DFT results

| compound | symmetry | system | method | remark | result |
|---|---|---|---|---|---|
| Sn2SeO3 | R-3m | - | r2SCAN meta-GGA | - | hole conductivity effective mass (directional harmonic mean) 2.131 m_0 |
| orthorhombic SnSiO4 | Pnc2 | - | PBE+D3 | doubtful | hole conductivity effective mass (directional harmonic mean) 1.945 m_0 |
| monoclinic In2GaAlP4 | Pm | - | SCAN | - | hole conductivity effective mass (directional harmonic mean) 0.242 m_0 |
| Ca2MgP2O8 | R-3m | - | DFT (PBEsol) | doubtful | hole conductivity effective mass (directional harmonic mean) 3.147 m_0 |
| AuBr | P42/ncm | sheet, 4 layers | revTPSS | doubtful | hole conductivity effective mass (directional harmonic mean) 0.408 m_0 |
| TiC2O6 | C222 | - | LAK | - | hole conductivity effective mass (directional harmonic mean) 2.117 m_0 |
| monoclinic Sb8S6Te5Se | Pm | - | r2SCAN meta-GGA | - | hole conductivity effective mass (directional harmonic mean) 0.616 m_0 |
| rhombohedral InGaSe2 | R3m | - | r²SCAN+D4 | - | hole conductivity effective mass (directional harmonic mean) 0.209 m_0 |
| rhombohedral BN | - | two-dimensional structure, 1L nanosheet | r²SCAN+rVV10 | - | hole conductivity effective mass (directional harmonic mean) 0.645 m_0 |
| cubic Na3AgI4 | P-43m | - | r2SCAN meta-GGA | - | hole conductivity effective mass (directional harmonic mean) 1.355 m_0 |
| monoclinic HfSSe | C2/m | two-dimensional structure, 2-layer slab | r²SCAN+D3(BJ) | - | hole conductivity effective mass (directional harmonic mean) 0.228 m_0 |
| trigonal ScInGaN3 | P3m1 | - | DFT (PBEsol) | - | hole conductivity effective mass (directional harmonic mean) 0.668 m_0; Voigt–Reuss–Hill shear modulus 106.6 GPa; Hill-averaged Young's modulus 272.3 GPa; C11 378.6 GPa; C12 140.0 GPa |
| hexagonal InTe | P63/mmc | two-dimensional structure, 1L nanosheet | PBE+D3(BJ) | - | hole conductivity effective mass (directional harmonic mean) 3.280 m_0 |
| monoclinic InGaAl2O6 | Cm | - | DFT (PBE) | - | hole conductivity effective mass (directional harmonic mean) 3.266 m_0 |
| monoclinic Ti4N4SO | Cm | - | DFT (PBEsol) | doubtful | hole conductivity effective mass (directional harmonic mean) 3.295 m_0 |
| Cs2KRbS6 | Cm | - | DFT (PBEsol) | - | hole conductivity effective mass (directional harmonic mean) 2.955 m_0; Voigt–Reuss–Hill shear modulus 8.46 GPa; Hill-averaged Young's modulus 21.56 GPa; maximum zone-centre phonon frequency ω_max of the modelled cell 463.6 cm⁻¹; mixing enthalpy with respect to Cmc21 CsRbS3 and Cmc21 CsKS3 0.779 meV atom⁻¹; Poisson's ratio (Hill) 0.275 |
| rhombohedral LaYAl2O6 | R32 | - | DFT (PBEsol) | - | hole conductivity effective mass (directional harmonic mean) 0.980 m_0 |
| monoclinic Sn2Pt2S3Se5 | Pm | - | rev-vdW-DF2 | - | hole conductivity effective mass (directional harmonic mean) 0.370 m_0 |
| triclinic Y2TaNbO8 | P1 | - | DFT (PBEsol) | - | hole conductivity effective mass (directional harmonic mean) 1.832 m_0; mixing enthalpy with respect to P21 YNbO4 and P21 YTaO4 0.374 meV atom⁻¹ |
| Cd3Mg3Zn2S5Se3 | Cm | - | mBJ | - | hole conductivity effective mass (directional harmonic mean) 0.832 m_0 |
| rhombohedral Li7AgAuN3 | R3m | - | DFT (PBE) | - | hole conductivity effective mass (directional harmonic mean) 1.545 m_0; Voigt–Reuss–Hill shear modulus 38.25 GPa; Hill-averaged Young's modulus 95.98 GPa; maximum zone-centre phonon frequency ω_max of the modelled cell 709.8 cm⁻¹ |
| SnSiGe2O8 | Pmmm | - | DFT (PBE) | - | hole conductivity effective mass (directional harmonic mean) 1.636 m_0; mixing enthalpy with respect to Pmmm SnSi3O8 and Pmmm SnGe3O8 35.57 meV atom⁻¹ |
| ZnInAlO4 | Imma | - | DFT (PBEsol) | doubtful | hole conductivity effective mass (directional harmonic mean) 1.325 m_0 |
| tetragonal Au2BrCl | I-4m2 | - | DFT-LDA | - | hole conductivity effective mass (directional harmonic mean) 0.239 m_0; mixing enthalpy with respect to I41/amd AuCl and I41/amd AuBr -0.292 meV atom⁻¹ |
| hexagonal K2NaSb | P63mc | - | DFT-LDA | - | hole conductivity effective mass (directional harmonic mean) 0.941 m_0 |
| monoclinic Sc2GeSiO7 | Cm | - | DFT (PBE) | doubtful | hole conductivity effective mass (directional harmonic mean) 2.992 m_0 |
| Ca2TiSnO6 | P4/mmm | - | r2SCAN meta-GGA | doubtful | hole conductivity effective mass (directional harmonic mean) 1.146 m_0 |
| Mg2TiGeO6 | R3 | - | DFT (PBEsol) | - | hole conductivity effective mass (directional harmonic mean) 1.583 m_0; Voigt–Reuss–Hill shear modulus 90.06 GPa; Hill-averaged Young's modulus 230.8 GPa; maximum zone-centre phonon frequency ω_max of the modelled cell 693.8 cm⁻¹; mixing enthalpy with respect to R-3 MgGeO3 and R-3 MgTiO3 25.17 meV atom⁻¹; Poisson's ratio (Hill) 0.281 |
| triclinic Ga4ScAl3O12 | P1 | - | r²SCAN+rVV10 | - | hole conductivity effective mass (directional harmonic mean) 3.723 m_0; mixing enthalpy with respect to Cm GaAlO3 and Cm GaScO3 -13.24 meV atom⁻¹ |
| hexagonal MoSeTe | P63mc | - | DFT-LDA | - | hole conductivity effective mass (directional harmonic mean) 1.090 m_0 |
| rhombohedral ZnHfO3 | R3c | - | DFT (PBE) | - | hole conductivity effective mass (directional harmonic mean) 2.391 m_0; Voigt–Reuss–Hill shear modulus 82.88 GPa; Hill-averaged Young's modulus 217.0 GPa; C11 317.2 GPa; C12 152.2 GPa; C13 130.8 GPa |
| TlF-I | - | - | rev-vdW-DF2 | doubtful | hole conductivity effective mass (directional harmonic mean) 0.946 m_0 |